Calculated properties

Within optB88-vdW, a (11-20)-oriented surface of trigonal TiVN (No. 156) (film thickness 5.8 Å) is found to have a DOS within ~0.2 eV of EF of 0.798 states/eV per atom, a DOS spin polarization near EF of 4.08 % and a highest spin moment of any atom of 0.901 μB.